{"compound": "rhombohedral Ru₃Mn", "space_group": "R-3m", "system": "keeping the MnFe₃ lattice", "method": "PBEsol", "net moment [μB/atom]": 0.3}